According to r2SCAN meta-GGA, natrolite (Na₂Al₂Si₃O₁₀·2H₂O) has a n(O 2p) per atom summed over filled states of 5.2 and an occupied O 2p band center relative to the valence band maximum of -2.59 eV.